the gas-phase reaction CF2C(OH)CHC(CF3)OH → CF3C(O)CHC(CF2)OH + H
functional: ωB97M(2)//PBE0-D3(BJ)
remark: not checked against measurements
ΔH_298K of reaction: 295.9 kJ/mol

gas-phase ligand exchange Co(Me-amd)2 + Zn(C2H5)2 → Co(Me-amd)(C2H5) + Zn(Me-amd)(C2H5), Me-amd: N,N'-dimethylacetamidinate
functional: PBE0-D3(BJ)//ωB97X-D3(BJ)
remark: not checked against measurements; a ground state's spin is unsure
298 K reaction enthalpy: 58.6 kJ/mol